Task: estimate the r2SCAN+rVV10 result for Si substituting for Al paired with C substituting for N at the 180° domain wall on (10-10) in wurtzite AlN (IDB*, zigzag orientation, q = 0, defect components at r_1 = (0.333, 0.667, 0) and r_2 = (0.333, 0.667, -0.5) (non-polar parent cell), wall cross-section 93 Å² per defect).
Answer: shortest bond of C (in its preferred domain) 1.79 Å and Bader charge of C (in its preferred domain) -3.05 e

Q: What does r2SCAN+rVV10 give for C replacing N at the 180° (21-30) DW in wurtzite-phase AlN (kinked IDB* (one kink per 2½ cells) advancing by kink motion, +4% biaxial strain in the plane normal to the polar axis, defect charge -1, wall area per defect 83 Å²)?
A: The shortest bond of C (at its best place at the wall) is 1.92 Å, the Bader charge of C (at its best place at the wall) is -3.11 e, the shortest bond of C (in its preferred domain) is 1.93 Å and the Bader charge of C (in its preferred domain) is -3.09 e.